DFT results

Fe2CoPt5Ni2 [No. 99] / EAM (force field) / volume: 12.7 Å^3/atom
zinc-blende InP [F-43m], -2% biaxial strain in the (001) plane / GW (G₀W₀@PBEsol) / calculated direct band gap: 1.215 eV; vs experiment: unstrained InP (zincblende, F-43m): band gap = 1.42 eV (0 K)
ordered Mg0.25Zn0.5Hg0.25Se [No. 25], +1% isotropic strain within the (001) plane / DFT-r2SCAN / minimum optical phonon frequency ω_min at the Γ point (imaginary modes negative): 28.41 cm^-1
Mg2In2O5 [No. 194], -1% isotropic strain within the (11-20) plane / DFT-r2SCAN / strain energy: 1.610 meV atom⁻¹ / mean in-plane stress σ_∥ (positive = tensile): -1.782 GPa
InAl2Sb3 [No. 44] / DFT-PBE / ΔE_f: -0.16 eV per atom
InGaAl2P3As [Amm2], Amm2 order with 100% unlike pairs / HSE06@PBE / calculated bandgap: 2.05 eV
ordered In0.375Al0.625 [No. 10] / PBEsol+D3 / calculated bandgap: 0.00 eV
GePb7 [No. 215] / SCAN / calculated bandgap: 0.00 eV
PbGe [F-43m], on the lattice of SnGe / DFT-PBEsol / D(E) averaged from about 0.2 eV below to about 0.2 eV above E_F: 0.123 states/eV per atom
BiSbTe3, sheet / DFT-PBE / electron affinity: 4.48 eV
InGaAl2O6 [Cm], +1% biaxial strain in the (001) plane, other dimensions held / DFT (LDA) / calculated bandgap: 1.69 eV
TaVO5 [No. 11], +0.5% axial strain in the [100] direction / DFT-PBE / directionally averaged hole effective mass (harmonic mean): 2.488 m0
ZrS2 [No. 137] / DFT-PBEsol / volume: 20.0 Å^3/atom
CrPS4 [No. 12], spin polarisation off / optB88-vdW / E − E(FM start): 541.1 meV per Cr atom
β-MgCl2 [P-3m1], +1% biaxial strain in the (0001) plane / DFT-PBEsol / directionally averaged hole effective mass (harmonic mean): 1.269 m0
Ti5CN4 [No. 12] / PET-OMat-S (machine-learned potential) / bulk elastic modulus: 267 GPa